Calculated properties

LiCuZr4Sb6 [I-42m] by DFT (PBEsol) (remark: doubtful) => alloy formation enthalpy from the P-4m2 parent compounds CuZr2Sb3 and LiZr2Sb3 1.670 meV atom⁻¹